* GaIn2P2As (space group #164), Sn_{As}, sublattice concentration 1/4: PBEsol (remark: doubtful) substitution energy 0.23 eV
* Si5C (space group #36), neutral F_{i}, 60-site supercell, μ_C at the C-rich limit: PET-MAD-S 1.6 (machine-learned potential) ΔE_f -3.41 eV
* VPt14Zn (space group P4/mmm), Ni substituting for Pt (site 1 of 5), 1 in 28: r²SCAN cell length a 5.509 Å, unit-cell parameter c 7.841 Å, doped-site bond distance d_avg, averaged over the 12 nearest neighbours 2.750 Å, relative change in volume per atom -0.697 %
* Ti7Rh (space group Immm): HSE06 computed band gap 0.00 eV
* Zn12SiGe5O24 (space group #1): r²SCAN maximum zone-centre vibrational frequency of the computational cell 919.8 cm⁻¹, formation energy referenced to the R-3 phases of Zn2SiO4 and Zn2GeO4 1.383 meV per atom
* SnCr2MnO6 (space group #146): PBEsol+DMFT largest long-lived d-shell local moment in the paramagnetic state 4.827 μ_B, largest unscreened (instantaneous) d-shell local moment 4.845 μ_B
* RhMnHf2 (space group #123), Cr_{Mn}, sublattice concentration 1/8: r²SCAN cell length a 3.201 Å, unit-cell parameter c 6.387 Å, doped-site bond distance d_avg, averaged over the 8 nearest neighbours 2.763 Å, relative change in volume per atom 0.623 %
* PdIn2 (space group I4/mcm), neutral Pd interstitial, 24-atom cell: MS1 density of states within about 0.4 eV of the Fermi energy 0.400 states/eV per atom
* MnCu4Te4 (space group #121): HSE06 density of states within about 0.2 eV of the Fermi energy 0.348 states/eV per atom, spin polarization near E_F 30.39 %, maximum spin magnetic moment on a single atom 4.251 μ_B
* ZrHfS2Se2 (space group #156), I_{Se} (site 4 of 4), sublattice concentration 1/16: HISS computed largest spacing between adjacent energy levels near the Fermi level 1.402 eV, computed electronic gap between occupied and empty levels 0.000 eV
* Cd2PbSTe2 (space group #156), (11-20) facet, 4.7 Å thick layer: HSE06 ionization potential (IP) 5.75 eV
* Co9NbTa2 (space group #166): PBEsol+DMFT computed band gap 0.00 eV
* Hf2InN (space group R3m): r²SCAN volume per atom 16.8 Å^3/atom
* Ti2HfN2 (space group #71), (0 1 0) facet, 4.1 Å thick layer: r2SCAN+SOC (remark: doubtful: it includes the strain energy of another functional's geometry) γ_surf 2.02 J/m^2
* ZnCu2SiSSe3 (space group #8): r2SCAN+rVV10 volume per atom 20.0 Å^3/atom
* MgMn2F6 (space group R-3): GW (G₀W₀@r2SCAN) computed band gap 6.60 eV
* Al4InIr5 (space group #123), (1 0 1) facet, 8.8 Å thick layer: r²SCAN γ_surf 2.64 J/m^2
* Ca5Ba4Se3Te6 (space group #5): r2SCAN+D4 (remark: doubtful: it includes the strain energy of another functional's geometry) formation energy referenced to the P-3m1 phases of Ca3SeTe2 and Ba3SeTe2 55.25 meV per atom
* Au4Sc2MgSr (space group #166), Ti_{Sc}, sublattice concentration 1/8: HSE06 substitution energy 1.16 eV
* Fe2BaSi2 (space group #139), (1 0 1) facet, 7.6 Å thick layer: PBEsol magnetic moment 0.57 μ_B/atom
* MgK2H3F (space group #71): r2SCAN+D4 CBM effective mass 0.54 m_e
* MnNiSn (space group F-43m): HSE06 density of states within about 0.4 eV of the Fermi energy 0.428 states/eV per atom, spin polarization near E_F -19.21 %, maximum spin magnetic moment on a single atom 4.122 μ_B
* GaY4TeSe2 (space group #10), Sn_{Ga}, sublattice concentration 1/4: PBEsol density of states within about 0.4 eV of the Fermi energy 0.395 states/eV per atom
* Ta3TeS (space group #63): rev-vdW-DF2 density of states within about 0.4 eV of the Fermi energy 0.618 states/eV per atom, formation energy referenced to the I4/mmm phases of Ta3Te2 and Ta3S2 -8.489 meV per atom